1. AlGaAs2(110)/WIr interface: r2SCAN with HSE06 band edges (remark: this method failed its lab check) electron barrier 0.78 eV, hole barrier 0.96 eV
2. Al0.5Sc0.5O1.09N0.27 on GaN: r2SCAN with hybrid band edges (remark: a learned potential made the glass; this method failed a lab check: barrier for electrons) electron barrier 1.759 eV
3. Cr3Ge on β-Ga2O3(001): r2SCAN with HSE06 band edges (remark: this method failed its lab check) electron barrier 0.72 eV, hole barrier 3.47 eV
4. film of trigonal Ta2N(10-10) on trigonal GaPO4(10-10): r2SCAN+rVV10 with HSE06 band edges (remark: this method failed a lab check: a barrier's change between two metals on one substrate) electron barrier 0.49 eV, hole barrier 6.22 eV